Calculated properties

HSE06 (on a learned potential's structures, which DFT didn't relax again where its forces were small, with any size correction from that potential's own relaxations, and in HSE06's lattice) predicts that t-LiMnO₂ (ion: Li, by: vacancy, directions: 3) has a HSE06 hybrid-functional 3D percolation barrier for lithium vacancy hopping of 0.21 eV.